Computed values

Within r²SCAN+rVV10, Cs$_3$LaTb$_2$Te$_6$ in C2/m, no. 12 is found to have an electron DOS mass m$_{de}$ of 1.2 mₑ, a 300 K effective density of conduction-band states N$_C$ of 3.5e+19 cm⁻³, an energy offset of the second conduction band from the first of 0.25 eV, an effective hole mass of 0.62 mₑ, a m$_{dh}$* of 1.2 mₑ and a 300 K effective density of valence-band states N$_V$ of 3.3e+19 cm⁻³.